Computed values

formula & space group & method & electron effective mass [m_0] \\
\hline
CaZnSiO4 & Cmcm & r²SCAN & 0.41 \\
Rb4Au6S5 & P-62c & r2SCAN+rVV10 & 0.33 \\